monoclinic ZrO₂(-111), hydroxylated (4.5 bridging OH per nm²), dicarbonyl(methylcyclopentadienyl)(nitrosyl)molybdenum adsorbed, 1.33 nm² cell, gas at 10 Pa
functional: transition-state theory on optB88-vdW//r²SCAN+rVV10
remark: not checked against measurements
log10 of the equilibrium fractional coverage by the intact molecule, ignoring reactions (250 °C): -5.5

bare tungsten(110), MoCl5 adsorbed on a full inhibitor layer of 1,2-ethanedithiol (bound by ethanedithiol → C2H4* + 2 S* + H2; 2.0 per nm²), 1.48 nm² cell, gas at 10 Pa
functional: transition-state theory on r²SCAN+rVV10
remark: not checked against measurements; with estimated vibrations
log10 of the equilibrium fractional coverage by the intact molecule, ignoring reactions (400 °C): -4.9

silicon (100) surface, 2×1 dimer reconstruction, with one chlorine atom on each dimer atom, B2H6 adsorbed, 1.18 nm² cell, gas at 10 Pa
functional: transition-state theory on rev-vdW-DF2//r²SCAN+rVV10
remark: not checked against measurements
log10 of the equilibrium fractional coverage by the intact molecule, ignoring reactions (250 °C): -8.9

bare ruthenium(0001), tetrakis(ethylmethylamido)hafnium adsorbed on a full inhibitor layer of butanethiol (bound by BuSH → C4H9S* + ½ H2; 5.7 per nm²), 1.57 nm² cell, gas at 10 Pa
functional: transition-state theory on rev-vdW-DF2//r²SCAN+rVV10
remark: not checked against measurements; with estimated vibrations
log10 of the equilibrium fractional coverage by the intact molecule, ignoring reactions (250 °C): -11.9

amorphous Al2O3 with 7.2 OH per nm², MoCl5 adsorbed on a full inhibitor layer of acetic acid (bound by AcOH + OH* → C2H3O2* + H2O; 5.4 per nm²), less one molecule per cell,, 1.11 nm² cell, gas at 10 Pa
functional: transition-state theory on HSE06-D3(BJ)//r²SCAN+rVV10
remark: not checked against measurements; one patch of a glass that a learned potential made; the reference layer relaxed to a lower form; the slab has a lower form; with estimated vibrations
log10 of the equilibrium fractional coverage by the intact molecule, ignoring reactions (400 °C): -6.1

bare copper(111), acetylacetone (enol) adsorbed, 0.88 nm² cell, gas at 10 Pa
functional: transition-state theory on r²SCAN+rVV10
log10 of the equilibrium fractional coverage by the intact molecule, ignoring reactions (250 °C): -5.2

a-SiO₂ (4.1 OH/nm²), (benzene)(1,3-cyclohexadiene)ruthenium adsorbed on a full inhibitor layer of (dimethylamino)trimethylsilane (bound by SiMe3(NMe2) + H* → SiC3H9* + C2H7N; 2.8 per nm²), less one molecule per cell,, 1.45 nm² cell, gas at 10 Pa
functional: transition-state theory on ωB97M-V//r²SCAN+rVV10
remark: not checked against measurements; one patch of a glass that a learned potential made; the slab has a lower form; with estimated vibrations
log10 of the equilibrium fractional coverage by the intact molecule, ignoring reactions (250 °C): -7.0

pristine (100) surface of TiN, tetrakis(dimethylamido)molybdenum adsorbed on a full inhibitor layer of bis(dimethylamino)dimethylsilane (bound by SiMe2(NMe2)2 → SiC4H12N* + C2H6N*; 1.1 per nm²), 1.78 nm² cell, gas at 10 Pa
functional: transition-state theory on optB88-vdW//r²SCAN+rVV10
remark: not checked against measurements; its electronic state is in doubt; with estimated vibrations
log10 of the equilibrium fractional coverage by the intact molecule, ignoring reactions (250 °C): -6.7

a-TiO₂ (4.1 OH/nm²), HfCl4 adsorbed on a full inhibitor layer of aniline (bound by aniline + OH* → C6H6N* + H2O; 2.7 per nm²), 1.46 nm² cell, gas at 10 Pa
functional: transition-state theory on optB88-vdW//r²SCAN+rVV10
remark: not checked against measurements; one patch of a glass that a learned potential made; with estimated vibrations
log10 of the equilibrium fractional coverage by the intact molecule, ignoring reactions (250 °C): 0.0

a-Si₃N₄ surface bearing 4.3 NH₂ groups and 4.3 NH groups per nm², p-toluidine adsorbed, 1.16 nm² cell, gas at 10 Pa
functional: transition-state theory on r²SCAN+rVV10
remark: not checked against measurements; one patch of a glass that a learned potential made; the slab has a lower form
log10 of the equilibrium fractional coverage by the intact molecule, ignoring reactions (250 °C): -6.0

bare Mo(110), MoO2Br2 adsorbed, 1.12 nm² cell, gas at 10 Pa
functional: transition-state theory on optB88-vdW//r²SCAN+rVV10
remark: not checked against measurements; the adsorbed molecule has a nearly broken bond
log10 of the equilibrium fractional coverage by the intact molecule, ignoring reactions (250 °C): 0.0

AlN(0001) with 0.75 ML NH₂ + 0.25 ML NH₃ on the surface Al atoms, bis(cyclopentadienyl)dimethylhafnium adsorbed, 1.00 nm² cell, gas at 10 Pa
functional: transition-state theory on HSE06-D3(BJ)//r²SCAN+rVV10
remark: not checked against measurements; the polar slab has an unscreened field
log10 of the equilibrium fractional coverage by the intact molecule, ignoring reactions (250 °C): -7.0

Cu₂O(100) surface bearing 5.6 bridging OH groups per nm², representing the native oxide of copper, bis(ethylcyclopentadienyl)ruthenium adsorbed on a full inhibitor layer of butylphosphonic acid (bound by BuPO3H2 + OH* → PC4H10O3* + H2O; 5.6 per nm²), less one molecule per cell,, 1.43 nm² cell, gas at 10 Pa
functional: transition-state theory on rev-vdW-DF2//r²SCAN+rVV10
remark: not checked against measurements; the reference layer relaxed to a lower form; with estimated vibrations
log10 of the equilibrium fractional coverage by the intact molecule, ignoring reactions (250 °C): -9.1

disordered RuO₂/Ru(0001) with 3.8 OH nm⁻², a stand-in for ruthenium's native oxide, butylphosphonic acid adsorbed, 1.57 nm² cell, gas at 10 Pa
functional: transition-state theory on r²SCAN+rVV10
remark: not checked against measurements; a lower, reacted state exists; one patch of a glass that a learned potential made
log10 of the equilibrium fractional coverage by the intact molecule, ignoring reactions (250 °C): 0.0

a-HfO₂ (6.7 OH/nm²), tetrakis(dimethylamido)hafnium adsorbed on a full inhibitor layer of iodoethane (bound by EtI → C2H5* + I*; 1.7 per nm²), 1.19 nm² cell, gas at 10 Pa
functional: transition-state theory on rev-vdW-DF2//r²SCAN+rVV10
remark: not checked against measurements; crowded by its periodic images; one patch of a glass that a learned potential made; with estimated vibrations
log10 of the equilibrium fractional coverage by the intact molecule, ignoring reactions (250 °C): -16.8

amorphous MoO3 with 4.1 OH per nm² (a model of molybdenum's native oxide), HfCl4 adsorbed on a full inhibitor layer of 3-hexyne (bound by hexyne + H* → C6H11*; 2.7 per nm²), less one molecule per cell,, 1.46 nm² cell, gas at 10 Pa
functional: transition-state theory on r²SCAN+rVV10
remark: not checked against measurements; one patch of a glass that a learned potential made; with estimated vibrations
log10 of the equilibrium fractional coverage by the intact molecule, ignoring reactions (250 °C): -3.2

a-Ta₂O₅ (4.7 OH/nm²), tricarbonyl(cycloheptatriene)molybdenum adsorbed, 1.27 nm² cell, gas at 10 Pa
functional: transition-state theory on rev-vdW-DF2//r²SCAN+rVV10
remark: not checked against measurements; one patch of a glass that a learned potential made; the slab has a lower form
log10 of the equilibrium fractional coverage by the intact molecule, ignoring reactions (250 °C): -3.9